First-principles data

According to r2SCAN, Ag2TiO3 [C2/c] has a calculated least direct gap of 1.72 eV. At the r2SCAN level, Sc3Sn [P63/mmc] shows a magnetic moment of 0.59 μB per atom.